Formula, Symmetry, System, Functional, Result
K2C2O4·H2O, C2/c, -, r²SCAN, highest phonon frequency 3408 cm-1; highest longitudinal phonon frequency at gamma 3408 cm-1; mean phonon frequency 708 cm-1; Debye temperature of the mean phonon frequency 1359 K; widest phonon gap 1638 cm-1; zero point energy 131.7 meV/atom
ZrMoGe, Pnma, -, r²SCAN, resistivity at 300 K (a) 33 μΩ cm; resistivity at 300 K (b) 54 μΩ cm; resistivity at 300 K (c) 38 μΩ cm
NNaO, "P2₁/c, No. 14", -, r²SCAN, strongest infrared line 1082 cm-1; strongest infrared line's intensity 102 km/mol; total infrared intensity 763 km/mol; highest polar longitudinal frequency 1380 cm-1
Sc6WO12, R-3, -, r²SCAN, Frohlich binding (hole) 256 meV; Frohlich binding (electron) 493 meV
Ba₂Mg₃Si₄, "C2/m, No. 12", n-type carriers, HSE06 with spin–orbit coupling, Seebeck coefficient at 600 K (doping 1e+18 per cm³) -13 μV/K; Seebeck coefficient at 600 K (doping 1e+19 per cm³) -13 μV/K; Seebeck coefficient at 600 K (doping 1e+20 per cm³) -21 μV/K; Seebeck coefficient at 600 K (doping 1e+21 per cm³) -53 μV/K
Al₅Co₂, "P6₃/mmc, No. 194", -, r²SCAN, mean linear thermal expansion (1000 K) 10.9 ppm/K; mean linear thermal expansion (1300 K) 11.0 ppm/K
CaCu2F6, C2/m, -, r²SCAN and HSE06, strongest infrared line 477 cm-1; strongest infrared line's intensity 545 km/mol; total infrared intensity 2120 km/mol; highest polar longitudinal frequency 592 cm-1
InO₆RhSr₃, "R-3c, No. 167", holes, r²SCAN with spin–orbit coupling, Seebeck coefficient at 900 K (doping 1e+18 per cm³) 819 μV/K; Seebeck coefficient at 900 K (doping 1e+19 per cm³) 621 μV/K; Seebeck coefficient at 900 K (doping 1e+20 per cm³) 422 μV/K; Seebeck coefficient at 900 K (doping 1e+21 per cm³) 223 μV/K
CdCON₂H₄Cl₂, "P-1, No. 2", -, r²SCAN+rVV10, vibrational free energy (50 K) 169 meV/atom; vibrational free energy (100 K) 166 meV/atom; vibrational free energy (200 K) 155 meV/atom; vibrational free energy (298 K) 138 meV/atom; vibrational free energy (600 K) 59 meV/atom; vibrational free energy (1000 K) -90 meV/atom
ordered Mg₀.₅Zn₀.₅S, "I-42d, No. 122", 600 K, r²SCAN, lattice thermal conductivity (a) 6.5 W/(m K); lattice thermal conductivity (b) 6.5 W/(m K); lattice thermal conductivity (c) 6.9 W/(m K)
ScInCrF6, C2, -, r²SCAN+U and HSE06, elastic constant (C46) -2.9 GPa
FGaO₄S, "C2/c, No. 15", -, r²SCAN, electron Frohlich coupling 2.46; electron polaron binding 168 meV; electron polaron mass 0.82 m_e; hole Frohlich coupling 5.51; mean longitudinal polar phonon 66 meV